First-principles data

PBE gives orthorhombic BiCuH$_4$ (space group Cmmm, No. 65) (at 8 GPa) a density of states at the Fermi level of 0.197 states/eV per atom.